Calculated properties

r2SCAN+rVV10 gives the band of the N-H stretch of hydrogen-bonded NH bonded to three Al (one mode per cell) at the reacting site after the step N-H* + Hf(NEtMe)4 → N-Hf(NEtMe)3* + HNEtMe on AlN(10-10), with one NH2 on each top Al and one H on each top N (0.9 nm² cell) (remark: noisy force constants; the product may have lower forms) a harmonic normal-mode frequency of 3197 cm-1 and a vibrational wavenumber in the harmonic approximation with hydrogen exchanged for deuterium of 2335 cm-1. r²SCAN predicts that P on Ge's site next to interstitial H in zinc-blende SiGe in F-43m (an ordered alloy, charge 0, C3v symmetry, local vibrational mode: the 2nd highest of 4, a bend or wag of H across its bond to Si, 2-fold degenerate) has a mode frequency (harmonic) of 819 cm-1, a harmonic frequency calculated in the 64-atom host supercell with one k-point of 789 cm-1 and a wavenumber ν̃ in the harmonic approximation for ²H on the defect's H site of 584 cm-1. r2SCAN+rVV10 gives the band of the bend of SiH bonded to Ge and two Si (2 modes per cell) at the reacting site before the step GeH3* → GeH* + H2(g) (at two bonded surface atoms (Ge-GeH3 and Ge-H)) on otherwise H-passivated (110) surface of Si (1.3 nm² supercell) an intensity-weighted centroid of the harmonic frequencies of 630 cm-1 and a vibrational wavenumber in the harmonic approximation with hydrogen exchanged for deuterium of 475 cm-1. PBEsol at r2SCAN's lattice predicts that the Hf_{Si}-Mg_{Si} complex in β-Si3N4 (charge 0, C1 symmetry, local vibrational mode: the 2nd highest of 4, mostly of atoms other than the defect's Mg) (remark: may lie within the host's longitudinal optical band) has a mode frequency (harmonic) of 1149 cm-1. r2SCAN+rVV10 predicts that the band of the Hf-Cl stretch of Cl bonded to Hf (one mode per cell) at the reacting site after the step (O)2HfCl2* + H2O → (O)2HfCl(OH)* + HCl (earlier: HfCl4 binds at O-H and loses Cl as HCl, then the grafted group loses Cl as HCl to another O-H) on hydroxylated (-111) surface of monoclinic HfO2 with 2.3 terminal OH/nm² and 2.3 bridging OH/nm² (1.3 nm² supercell) (remark: such values missed their lab check in r2SCAN+rVV10; the product may have lower forms; less sure, as it couples to atoms that were held) has a harmonic normal-mode frequency of 370 cm-1 and a vibrational wavenumber in the harmonic approximation with hydrogen exchanged for deuterium of 371 cm-1. r2SCAN+rVV10 predicts that a gain peak (mostly the bend of CH bonded to three C) in the infrared difference spectrum (after less before, reacting groups only, field normal to the surface, 20 cm-1 line width) of the step C-H* + MoO2Cl2 → C-MoO2Cl* + HCl on diamond(111), with one H on each top C atom (0.9 nm² cell) (remark: the product may have lower forms) has a harmonic normal-mode frequency of 1316 cm-1. r²SCAN predicts that Si on Ga's site in beta-Ga2O3 in C2/m (charge +1, at a 4-fold site of Ga, Cs symmetry, local vibrational mode: the 2nd highest of 4) (remark: its lab check passed, but had no case like this) has a mode frequency (harmonic) of 886 cm-1 and a harmonic wavenumber for ²⁸Si → ³⁰Si isotopic substitution at the Si atom of the defect of 874 cm-1. ωB97X-D3(BJ) gives gaseous Zn(OH)⁻ (singlet, anion of: hydroxozinc) an ω_harm (mode 1 of 3, numbered by increasing wavenumber) of 411 cm-1, an ω_harm (mode 2 of 3, numbered by increasing wavenumber) of 530 cm-1 and an ω_harm (mode 3 of 3, numbered by increasing wavenumber) of 3843 cm-1. PBEsol predicts that the band of the antisymmetric Ge-H stretch of GeH3 bonded to Ge (2 modes per cell) at the reacting site before the step GeH3* → GeH* + H2(g) (at the two atoms of one dimer (Ge-GeH3 and Ge-H)) on Ge(001)-(2×1):H surface (termination intact outside the sites involved) (2.6 nm² supercell) has an intensity-weighted centroid of the harmonic frequencies of 2084 cm-1. rev-vdW-DF2 gives the band of the Hf-Cl stretch of Cl bonded to Hf (one mode per cell) at the reacting site after the step HfCl4 → HfCl3* + Cl* on adsorbate-free (0001) surface of the α polymorph of Al2O3 (1.4 nm² supercell) (remark: such values missed their lab check in r2SCAN+rVV10; the product may have lower forms; less sure, as it couples to atoms that were held) a harmonic normal-mode frequency of 369 cm-1. rev-vdW-DF2 gives the band of the bend of OH bonded to Si (the 2nd highest in wavenumber of 3 such; one mode per cell) at the reacting site after the step O-H* + Si(nPr)(OMe)3 → O-Si(nPr)(OMe)2* + MeOH on α-cristobalite SiO2(101) with 4.9 single silanols per nm² (1.6 nm² cell) (remark: such values missed their lab check in r2SCAN+rVV10; the product may have lower forms) a harmonic normal-mode frequency of 1002 cm-1. PBEsol at r2SCAN's lattice gives C on Si's site next to a vacancy of Si in 4H-SiC in P63mc (4H polytype, charge -1, Cs symmetry, local vibrational mode: the highest of 3, mostly of atoms other than the defect's C, in a phonon gap) (remark: its lab check passed, but had no case like this; the ground state's spin is unsure) a mode frequency (harmonic) of 707 cm-1. HSE06 at r2SCAN's lattice gives the Li_{Zn}-H_{i} complex in ZnGaInO4 in P2/m (Ga and Zn ordered in rows, charge 0, C1 symmetry, local vibrational mode: the 3rd highest of 3, a bend or wag of H across its bond to O) a mode frequency (harmonic) of 1075 cm-1. ωB97X-D3(BJ) gives gaseous BFBr2 (name: dibromofluoroborane) an ω_harm (mode 1 of 6, numbered by increasing wavenumber) of 170 cm-1, an ω_harm (mode 2 of 6, numbered by increasing wavenumber) of 302 cm-1, an ω_harm (mode 3 of 6, numbered by increasing wavenumber) of 429 cm-1, an ω_harm (mode 4 of 6, numbered by increasing wavenumber) of 475 cm-1, an ω_harm (mode 5 of 6, numbered by increasing wavenumber) of 893 cm-1 and an ω_harm (mode 6 of 6, numbered by increasing wavenumber) of 1329 cm-1. ωB97X-D3(BJ) gives gaseous SiFCl2⁻ (singlet, anion of: dichlorofluorosilyl radical) an ω_harm (mode 1 of 6, numbered by increasing wavenumber) of 154 cm-1, an ω_harm (mode 2 of 6, numbered by increasing wavenumber) of 214 cm-1, an ω_harm (mode 3 of 6, numbered by increasing wavenumber) of 265 cm-1, an ω_harm (mode 4 of 6, numbered by increasing wavenumber) of 381 cm-1, an ω_harm (mode 5 of 6, numbered by increasing wavenumber) of 425 cm-1 and an ω_harm (mode 6 of 6, numbered by increasing wavenumber) of 742 cm-1. PBEsol at r2SCAN's lattice predicts that H_{i} in GaN (charge -1, C3v symmetry, local vibrational mode: the highest of 2, 2-fold degenerate) has a mode frequency (harmonic) of 1406 cm-1.